Calculations on an interstitial C atom in rhombohedral AlLaO₃ (space group R3̄c, rhombohedral) with DD-RSH-CAM yield a d_min(C–O), q = +4 of 1.26 Å, a d_min(C–O), q = +2 of 1.42 Å, a d_min(C–O), q = 0 of 1.27 Å, a d_min(C–O), q = -1 of 1.34 Å and a d_min(C–O), q = -2 of 1.42 Å.